First-principles data

formula & space group & method & N(E) within ~0.4 eV of E$_{F}$ [states/eV per atom] \\
\hline
In$_{2}$CdMg$_{9}$ & P$\bar{3}$m1 & PBEsol+SOC & 0.416 \\